Calculated properties

With r2SCAN+rVV10, we obtain for the (110) surface plane of AgCr2Te4 (space group Fd-3m) (Te-terminated, with Cr beneath) a work function Φ of 5.51 eV.